Simulation summary

formula; space group; case; theory; remark; d(H–Zn) at the defect [Å]
Cu2O; Pn-3m; Zn on Cu's site next to interstitial H, charge 0, C1 but nearly Cs symmetry; PBEsol at r2SCAN's lattice; the structure may be metastable in r2SCAN; 1.641